formula; symmetry; method; result
Al2Ga3As4Sb; No. 160; r2SCAN; "unit cell dimension a 4.078 Å; length of lattice vector c 49.94 Å; mass density 4.741 g cm⁻³; mean nearest-neighbour distance 2.471 Å"
CuAu3Hf2; No. 99; r2SCAN; "unit cell dimension a 3.491 Å; length of lattice vector c 8.646 Å; mass density 15.94 g cm⁻³; mean nearest-neighbour distance 2.796 Å"
Ca2SrSe3; No. 164; r2SCAN; "unit cell dimension a 4.281 Å; length of lattice vector c 10.49 Å; mass density 4.035 g cm⁻³; mean nearest-neighbour distance 3.010 Å"
FeRuHfGe; No. 216; r2SCAN; "unit cell dimension a 6.094 Å; mass density 11.97 g cm⁻³; mean nearest-neighbour distance 2.639 Å; average nearest-neighbor distance around Hf (CN = 8) 2.639 Å"